Simulation summary

[r2SCAN] MnNi2Al4 (space group R-3m), Ag substituting for Ni, 1 in 8 (remark: doubtful: it includes the strain energy of another functional's geometry): substitution energy E_sub = 1.81 eV
[HSEsol] tetragonal CuGaSi2Sr (space group I-4m2), (100) facet, 8.5 Å slab: workfunction = 3.62 eV